Simulation summary

## amorphous In-Zn oxide (In:Zn = 2:1), O atom (bonded to 4 In; 3.48 Å from the defect) at interstitial H (charge +1; as a hydroxyl; nearest metals Zn at 2.4 Å, Zn at 2.6 Å, In at 2.7 Å, In at 2.9 Å and In at 2.9 Å)
HSE06 on r2SCAN geometries results
remark: such values missed their lab check; a learned potential made the glass
¹⁷O quadrupolar coupling constant C_Q: 2.39 MHz

## amorphous In-Ga oxide (In:Ga = 1:2), O atom (bonded to 2 Ga at 1.83 Å), defect-free, quenched sample 7
r2SCAN meta-GGA results
remark: such values missed their lab check; a learned potential made the glass
¹⁷O quadrupolar coupling constant C_Q: 4.77 MHz
asymmetry η_Q of the quadrupole coupling tensor: 0.80

## amorphous InGaZnO_x (In/Ga/Zn molar ratio 10/1/1), O atom (bonded to 3 In; 2.77 Å from the defect) at two interstitial H from a split H2 (charge 0; as one H on metal and a hydroxyl; the metals nearest to either H are In at 1.9 Å, In at 2.0 Å, In at 2.5 Å, In at 2.6 Å and In at 2.7 Å)
r2SCAN meta-GGA results
remark: such values missed their lab check; a learned potential made the glass
¹⁷O quadrupolar coupling constant C_Q: 4.95 MHz
asymmetry η_Q of the quadrupole coupling tensor: 0.06

## amorphous InGaZnO4, O atom (bonded to 2 In and 1 Ga; 3.94 Å from the defect) at interstitial H (charge +1; as a hydroxyl; nearest metals Ga at 2.3 Å, In at 2.5 Å, Zn at 2.5 Å, In at 2.8 Å and In at 3.4 Å)
r2SCAN meta-GGA results
remark: such values missed their lab check; a learned potential made the glass; includes a lasting rearrangement of the glass
¹⁷O quadrupolar coupling constant C_Q: 3.93 MHz
asymmetry η_Q of the quadrupole coupling tensor: 0.88

## amorphous InGaZnO_x (In/Ga/Zn molar ratio 1/3/6), O atom (bonded to 2 Ga and 1 Zn; 3.39 Å from the defect) at interstitial H (charge +1; as a hydroxyl; nearest metals Ga at 2.5 Å, Zn at 2.6 Å, In at 3.0 Å, Zn at 3.0 Å and Zn at 3.1 Å)
LAK on r2SCAN geometries results
remark: such values missed their lab check; a learned potential made the glass
¹⁷O quadrupolar coupling constant C_Q: 5.07 MHz

## amorphous In-Zn-O with In:Zn = 1:5, O atom (bonded to 2 In and 1 Zn; 3.19 Å from the defect) at an O vacancy holding two H (charge 0; as two H on metals; the missing O was bonded to 2 In and 2 Zn; nearest metals Zn at 1.9 Å, In at 2.2 Å, In at 2.5 Å, Zn at 2.7 Å and Zn at 3.6 Å)
HSE06 on r2SCAN geometries results
remark: such values missed their lab check; a learned potential made the glass
¹⁷O quadrupolar coupling constant C_Q: 5.30 MHz

## amorphous Ga-Zn-O with Ga:Zn = 1:5, O atom (bonded to 4 Zn at 1.92 to 2.03 Å), undefected host, quenched structure no. 7
HSE06 on r2SCAN geometries results
remark: such values missed their lab check; a learned potential made the glass
¹⁷O quadrupolar coupling constant C_Q: -2.26 MHz

## amorphous In-Ga oxide (In:Ga = 1:5), O atom (bonded to 1 In and 2 Ga; 3.03 Å from the defect) at an O vacancy holding one H (charge +1; as H on metal; the missing O was bonded to 1 In and 2 Ga; nearest metals Ga at 1.8 Å, In at 2.3 Å, Ga at 3.0 Å, Ga at 3.6 Å and Ga at 3.7 Å)
LAK on r2SCAN geometries results
remark: such values missed their lab check; a learned potential made the glass; includes a lasting rearrangement of the glass
¹⁷O quadrupolar coupling constant C_Q: 3.40 MHz

## amorphous InGaZnO_x (In/Ga/Zn molar ratio 1/2/1), O atom (bonded to 1 Ga and 3 Zn at 1.85 to 2.21 Å), undefected host, quenched structure no. 8
r2SCAN meta-GGA results
remark: such values missed their lab check; a learned potential made the glass
¹⁷O quadrupolar coupling constant C_Q: -2.88 MHz
asymmetry η_Q of the quadrupole coupling tensor: 0.46

## amorphous In-Zn-O with In:Zn = 5:1, O atom (bonded to 4 In at 2.14 to 2.26 Å), undefected host, quenched structure no. 5
HSE06 on r2SCAN geometries results
remark: such values missed their lab check; a learned potential made the glass; the sign means little, as η is near 1
¹⁷O quadrupolar coupling constant C_Q: -1.97 MHz

## amorphous Ga-Zn oxide (Ga:Zn = 5:1), O atom (bonded to 3 Ga at 1.78 to 2.09 Å), defect-free, quenched sample 7
r2SCAN meta-GGA results
remark: such values missed their lab check; a learned potential made the glass
¹⁷O quadrupolar coupling constant C_Q: 5.29 MHz
asymmetry η_Q of the quadrupole coupling tensor: 0.59

## amorphous In-Ga oxide (In:Ga = 3:1), O atom (bonded to 2 In and 1 Ga; to 3 In and 1 Ga without the defect; 2.75 Å from the defect) at an O vacancy holding one H (charge +1; as H on metal; the missing O was bonded to 3 In and 1 Ga; nearest metals In at 2.1 Å, In at 2.1 Å, Ga at 2.4 Å, In at 2.6 Å and In at 3.6 Å)
LAK on r2SCAN geometries results
remark: such values missed their lab check; a learned potential made the glass
¹⁷O quadrupolar coupling constant C_Q: 2.65 MHz